First-principles data

We ran r2SCAN+rVV10 on MgBr<sub>2</sub>(0001) (P-3m1) covered by ZnSnAs<sub>2</sub>(101) (I-42d) and found that its work per unit area to separate the interface into two free surfaces is 0.127 J/m², its minimum distance across the interface d<sub>min</sub> is 3.36 Å and its interfacial dipole is 0.136 eV.

When BaAl<sub>2</sub>O<sub>4</sub>(0001) (P6<sub>3</sub>22) covered by Fe<sub>2</sub>O<sub>3</sub>(0001) (R-3c) is calculated with r2SCAN+rVV10, the work per unit area to separate the interface into two free surfaces is 2.66 J/m², the minimum distance across the interface d<sub>min</sub> is 2.03 Å and the interfacial dipole is 0.826 eV.